Calculated properties

formula  space group  method  result
TaNbMoMn  F-43m  r2SCAN meta-GGA  imaginary part of the interband dielectric function at 0.5 eV 66; imaginary part of the interband dielectric function at 0.75 eV 51; imaginary part of the interband dielectric function at 1 eV 36; imaginary part of the interband dielectric function at 1.25 eV 29; imaginary part of the interband dielectric function at 1.5 eV 26; imaginary part of the interband dielectric function at 2 eV 26
RhIn6Bi2  P-62m  r2SCAN+rVV10  imaginary part of the interband dielectric function at 0.5 eV 102; imaginary part of the interband dielectric function at 0.75 eV 85; imaginary part of the interband dielectric function at 1 eV 55; imaginary part of the interband dielectric function at 1.25 eV 51; imaginary part of the interband dielectric function at 1.5 eV 41; imaginary part of the interband dielectric function at 2 eV 29
Y₂IrB₆  Pbam, #55  r2SCAN meta-GGA  imaginary part of the interband dielectric function at 0.5 eV 39; imaginary part of the interband dielectric function at 0.75 eV 26; imaginary part of the interband dielectric function at 1 eV 19; imaginary part of the interband dielectric function at 1.25 eV 9.5; imaginary part of the interband dielectric function at 1.5 eV 10; imaginary part of the interband dielectric function at 2 eV 14
LaPdGeP  P4/nmm, #129  r2SCAN meta-GGA  imaginary part of the interband dielectric function at 0.5 eV 22; imaginary part of the interband dielectric function at 0.75 eV 10; imaginary part of the interband dielectric function at 1 eV 7.1; imaginary part of the interband dielectric function at 1.25 eV 6.8; imaginary part of the interband dielectric function at 1.5 eV 5.8; imaginary part of the interband dielectric function at 2 eV 7.9
YPtBi  F4̄3m, #216  r2SCAN+rVV10  imaginary part of the interband dielectric function at 3 eV 14; imaginary part of the interband dielectric function at 5 eV 9.9
Hf₄AuGeN₂  P6̄m2, #187  r2SCAN meta-GGA  imaginary part of the interband dielectric function at 0.5 eV 68; imaginary part of the interband dielectric function at 0.75 eV 53; imaginary part of the interband dielectric function at 1 eV 43; imaginary part of the interband dielectric function at 1.25 eV 40; imaginary part of the interband dielectric function at 1.5 eV 32; imaginary part of the interband dielectric function at 2 eV 18
In₃TeSe₃  R3̄, #148  r2SCAN+rVV10  imaginary part of the interband dielectric function at 3 eV 8.6; imaginary part of the interband dielectric function at 5 eV 7.1
Y₆GaAl₅  Cmmm, #65  r2SCAN meta-GGA  imaginary part of the interband dielectric function at 0.5 eV 3.4; imaginary part of the interband dielectric function at 0.75 eV 8.9; imaginary part of the interband dielectric function at 1 eV 14; imaginary part of the interband dielectric function at 1.25 eV 30; imaginary part of the interband dielectric function at 1.5 eV 43; imaginary part of the interband dielectric function at 2 eV 31
Zr3NiRhAuZn3  P-6  r2SCAN meta-GGA  imaginary part of the interband dielectric function at 3 eV 15; imaginary part of the interband dielectric function at 5 eV 8.3
AuSn2P  R-3m  r2SCAN meta-GGA  imaginary part of the interband dielectric function at 0.5 eV 65; imaginary part of the interband dielectric function at 0.75 eV 74; imaginary part of the interband dielectric function at 1 eV 68; imaginary part of the interband dielectric function at 1.25 eV 54; imaginary part of the interband dielectric function at 1.5 eV 37; imaginary part of the interband dielectric function at 2 eV 25
VRh₅Zn₂  I4/mmm, #139  r2SCAN meta-GGA  imaginary part of the interband dielectric function at 0.5 eV 68; imaginary part of the interband dielectric function at 0.75 eV 80; imaginary part of the interband dielectric function at 1 eV 73; imaginary part of the interband dielectric function at 1.25 eV 65; imaginary part of the interband dielectric function at 1.5 eV 65; imaginary part of the interband dielectric function at 2 eV 42
La₂RhZn₆  P3̄m1, #164  r2SCAN meta-GGA  imaginary part of the interband dielectric function at 3 eV 12; imaginary part of the interband dielectric function at 5 eV 5.9
Y3PdPt2  Cmmm  r2SCAN meta-GGA  imaginary part of the interband dielectric function at 0.5 eV 22; imaginary part of the interband dielectric function at 0.75 eV 8.3; imaginary part of the interband dielectric function at 1 eV 5.2; imaginary part of the interband dielectric function at 1.25 eV 6.4; imaginary part of the interband dielectric function at 1.5 eV 11; imaginary part of the interband dielectric function at 2 eV 8.7
Er₃Ag₃Ga₈  Immm, #71  r2SCAN meta-GGA  imaginary part of the interband dielectric function at 0.5 eV 51; imaginary part of the interband dielectric function at 0.75 eV 39; imaginary part of the interband dielectric function at 1 eV 38; imaginary part of the interband dielectric function at 1.25 eV 36; imaginary part of the interband dielectric function at 1.5 eV 35; imaginary part of the interband dielectric function at 2 eV 33
CaIr2Ge2  P4/nmm  r2SCAN meta-GGA  imaginary part of the interband dielectric function at 0.5 eV 52; imaginary part of the interband dielectric function at 0.75 eV 47; imaginary part of the interband dielectric function at 1 eV 36; imaginary part of the interband dielectric function at 1.25 eV 28; imaginary part of the interband dielectric function at 1.5 eV 28; imaginary part of the interband dielectric function at 2 eV 15
Y₆AuP₂Se₃  C2/m, #12  r2SCAN meta-GGA  imaginary part of the interband dielectric function at 3 eV 5.3; imaginary part of the interband dielectric function at 5 eV 7.7
Ca₂Sc₂Bi₂As  I4/mmm, #139  r2SCAN+rVV10  imaginary part of the interband dielectric function at 0.5 eV 12; imaginary part of the interband dielectric function at 0.75 eV 7.7; imaginary part of the interband dielectric function at 1 eV 6.7; imaginary part of the interband dielectric function at 1.25 eV 7.7; imaginary part of the interband dielectric function at 1.5 eV 8.6; imaginary part of the interband dielectric function at 2 eV 10
Sr₃Ni₂Sb₄  C2/m, #12  r2SCAN+rVV10  imaginary part of the interband dielectric function at 3 eV 8.9; imaginary part of the interband dielectric function at 5 eV 6.8
Y2Pt3GaAl4  P-4m2  r2SCAN meta-GGA  imaginary part of the interband dielectric function at 0.5 eV 69; imaginary part of the interband dielectric function at 0.75 eV 47; imaginary part of the interband dielectric function at 1 eV 32; imaginary part of the interband dielectric function at 1.25 eV 19; imaginary part of the interband dielectric function at 1.5 eV 20; imaginary part of the interband dielectric function at 2 eV 13
BaPdCuSn₂  I4̄m2, #119  r2SCAN meta-GGA  imaginary part of the interband dielectric function at 0.5 eV 39; imaginary part of the interband dielectric function at 0.75 eV 17; imaginary part of the interband dielectric function at 1 eV 15; imaginary part of the interband dielectric function at 1.25 eV 14; imaginary part of the interband dielectric function at 1.5 eV 14; imaginary part of the interband dielectric function at 2 eV 10
Y₆Zn₅Si  Cmmm, #65  r2SCAN meta-GGA  imaginary part of the interband dielectric function at 3 eV 13; imaginary part of the interband dielectric function at 5 eV 5.0
ScAu₂In  P4/mmm, #123  r2SCAN meta-GGA  imaginary part of the interband dielectric function at 3 eV 13; imaginary part of the interband dielectric function at 5 eV 7.4
Ba₃Y₃ScSe₈  R3̄m, #166  r2SCAN+rVV10  imaginary part of the interband dielectric function at 0.5 eV 7.0; imaginary part of the interband dielectric function at 0.75 eV 2.6; imaginary part of the interband dielectric function at 1 eV 1.4; imaginary part of the interband dielectric function at 1.25 eV 0.47; imaginary part of the interband dielectric function at 1.5 eV 0.37; imaginary part of the interband dielectric function at 2 eV 0.58
SrIr3Sn2  P6/mmm  r2SCAN meta-GGA  imaginary part of the interband dielectric function at 3 eV 8.2; imaginary part of the interband dielectric function at 5 eV 5.8
Pd8Pt2Ga  C2/m  r2SCAN meta-GGA  imaginary part of the interband dielectric function at 0.5 eV 156; imaginary part of the interband dielectric function at 0.75 eV 89; imaginary part of the interband dielectric function at 1 eV 57; imaginary part of the interband dielectric function at 1.25 eV 41; imaginary part of the interband dielectric function at 1.5 eV 30; imaginary part of the interband dielectric function at 2 eV 19
Nb₂NiSe₄S₂  C2/m, #12  r2SCAN+rVV10  imaginary part of the interband dielectric function at 0.5 eV 4.6; imaginary part of the interband dielectric function at 0.75 eV 4.9; imaginary part of the interband dielectric function at 1 eV 6.6; imaginary part of the interband dielectric function at 1.25 eV 4.4; imaginary part of the interband dielectric function at 1.5 eV 4.9; imaginary part of the interband dielectric function at 2 eV 10
K2Hg7  P-3m1  r2SCAN meta-GGA  imaginary part of the interband dielectric function at 0.5 eV 49; imaginary part of the interband dielectric function at 0.75 eV 25; imaginary part of the interband dielectric function at 1 eV 17; imaginary part of the interband dielectric function at 1.25 eV 18; imaginary part of the interband dielectric function at 1.5 eV 11; imaginary part of the interband dielectric function at 2 eV 12
Sc₃Rh₂Al₉  Immm, #71  r2SCAN meta-GGA  imaginary part of the interband dielectric function at 3 eV 15; imaginary part of the interband dielectric function at 5 eV 11
BaAu₉In₂  R3̄m, #166  r2SCAN meta-GGA  imaginary part of the interband dielectric function at 3 eV 9.6; imaginary part of the interband dielectric function at 5 eV 4.6
La₂Pd₆Au  P3̄m1, #164  r2SCAN meta-GGA  imaginary part of the interband dielectric function at 0.5 eV 28; imaginary part of the interband dielectric function at 0.75 eV 34; imaginary part of the interband dielectric function at 1 eV 26; imaginary part of the interband dielectric function at 1.25 eV 26; imaginary part of the interband dielectric function at 1.5 eV 28; imaginary part of the interband dielectric function at 2 eV 21
La₅RhGa₂  Pbam, #55  r2SCAN meta-GGA  imaginary part of the interband dielectric function at 0.5 eV 75; imaginary part of the interband dielectric function at 0.75 eV 57; imaginary part of the interband dielectric function at 1 eV 38; imaginary part of the interband dielectric function at 1.25 eV 31; imaginary part of the interband dielectric function at 1.5 eV 23; imaginary part of the interband dielectric function at 2 eV 20
TaSeS  P3̄m1, #164  r2SCAN+rVV10  imaginary part of the interband dielectric function at 3 eV 6.6; imaginary part of the interband dielectric function at 5 eV 9.5